{"compound": "monoclinic HfO2", "system": "S-O pair (S_O–O_i)", "method": "HSE06", "metastable E(2-/-) - E_VBM [eV]": 2.65, "metastable E_CBM - E(2-/-) [eV]": 3.03}